PBEsol predicts that CsNaCdSe2 [I-4m2] has an E_f of -0.94 eV/atom.

PBEsol gives cesium zinc oxide (Cs2ZnO2) [I4/mmm, tetragonal] a CBM effective mass of 0.49 mₑ.